{"formula": "Sc solute at the Σ11 (332)/[1-10] symmetrical tilt grain boundary of bcc Mo", "case": "most compressed Mo substitutional site, solute coverage 1/0.93 nm⁻²", "xc": "DFT (r2SCAN)", "remark": "this method missed its lab check", "solute segregation energy, referenced to a substitutional site in bulk Mo (negative values favour segregation) [eV]": 0.29}